Calculated properties

According to r2SCAN+U, with HSE06's ε∞, hexagonal Mo3Ni2O8 (P6_3mc, hexagonal) has a static dielectric constant κ of 11.
At the strained cells' levels (r2SCAN, without spin-orbit coupling) level, tetragonal CdBi2O2Se2 (P4_2/nmc, tetragonal) shows a CBM deformation potential E_def of 4.4 eV.
At the r²SCAN level, a (10-11)-oriented surface of hexagonal Ho3N2Se (P6_3/mmc, hexagonal) shows a surface energy γ of 1.4 J m⁻².
According to B3LYP, Zn2HfO4 (C2/m) has a calculated band gap Eg of 4.8 eV.
According to r2SCAN+rVV10, TbSCl (P21/c) has a ΔEf of -2.6 eV/atom.
According to r²SCAN, La2Sc2Si2O (I4/mmm) has a cell volume per atom of 22 Å³/atom.
At the r2SCAN, from the Fermi surface level, cubic NbZrSrBaO6 (F-43m, cubic) shows an average plasma frequency of 3.46 eV.
At the r²SCAN level, a (411)-oriented surface of V-phase Ni4Ti4Si7 (nonmagnetic calculation) shows a WF of 4.7 eV.